In/Nb(110) (single adatom) by transition-state theory on r²SCAN+rVV10 (remark: this method missed its lab check on barriers; only a scale, as the barrier is under 3 kT) => hopping rate per path in the easiest direction at 250 °C 6.9e+10 s⁻¹, hopping rate per path in the easiest direction at 400 °C 1.3e+11 s⁻¹
vacancy on the C site near the SiO2-on-4H-SiC(1-100) interface, in 4H-SiC, 3.8 Å from interface 2, site coordinated by 4 Si by HSE06 hybrid DFT (remark: one site in one model; this method missed its lab check) => -1/-2 CTL referenced to the 4H-SiC VBM 2.72 eV, E_C − E(-1/-2) for 4H-SiC 0.42 eV, thermodynamic transition level ε(-1/-2) relative to the valence band maximum of amorphous SiO2 5.21 eV, trap level (-1/-2) below E_C of a-SiO2 2.26 eV